Simulation summary

Nb$_{2}$ZrHfS$_{8}$ (C2/m), neutral Zr on the Nb site, 24-atom supercell, elemental reference states / r²SCAN+D3(BJ) / formation energy -1.8 eV
Cd2HgSeTe2 (Cm), neutral Cd vacancy (next to 2 Se and 2 Te), 36-atom cell, from the pure elements / HSE06 (remark: doubtful: it includes the strain energy of another functional's geometry) / formation energy 3.5 eV
WRuO$_{5}$ (Amm2), neutral Ru vacancy defect, 28-atom supercell, elemental reference states / PBEsol / formation energy 3.8 eV
Cd3HgTe4 (Pmm2), neutral Te vacancy (next to 3 Cd and 1 Hg), 32-atom cell, from the pure elements / PBEsol / formation energy 1.9 eV
TiZrGe$_{2}$O$_{8}$ (Cm), neutral H in an interstitial position, 36-atom supercell, elemental reference states / vdW-DF-cx (remark: doubtful: it includes the strain energy of another functional's geometry) / formation energy 0.9 eV
Al$_{2}$Ga$_{2}$BAs$_{5}$ (R3m), neutral B on the Ga site (site 1 of 2), 40-atom supercell, elemental reference states / HSE06 (remark: doubtful: it includes the strain energy of another functional's geometry) / formation energy 1.6 eV
WNb$_{3}$S$_{8}$ (Cm), neutral B in an interstitial position, 36-atom supercell, elemental reference states / r²SCAN-L (remark: doubtful: it includes the strain energy of another functional's geometry) / formation energy 0.3 eV
Sr2LaRh4Sb3 (P-4m2), neutral Sr vacancy, 30-atom cell, from the pure elements / r²SCAN / formation energy 2.8 eV
NiBa$_{4}$SbO$_{8}$ (Cmmm), neutral O vacancy defect (next to 1 Sb), 28-atom supercell, elemental reference states / SOGGA11 (remark: doubtful: it includes the strain energy of another functional's geometry) / formation energy 2.8 eV
σ-Ni$_{2}$P$_{2}$O$_{7}$ (P2$_{1}$/c), neutral P vacancy defect, 44-atom supercell, elemental reference states / PBEsol (remark: not the ground state; doubtful: the cell isn't fully relaxed) / formation energy 10.6 eV
WCl$_{3}$Br (Immm), neutral interstitial Br, 30-atom supercell, elemental reference states / rev-vdW-DF2 / formation energy 1.0 eV
Hf2SnGeO8 (P2/m), neutral H interstitial, 24-atom cell, from the pure elements / rev-vdW-DF2 (remark: doubtful: it includes the strain energy of another functional's geometry) / formation energy 1.0 eV